According to rev-vdW-DF2, Ir(C2H4)2Cp adsorbed on Ir(100) has a ΔZPE of adsorption of -0.08 eV, a net charge of the adsorbed species by Bader analysis of 0.14 e, a work function shift on adsorption at 1 adsorbate per 1.86 nm² of -1.26 eV and a highest harmonic wavenumber of the adsorbate of 3111 cm⁻¹.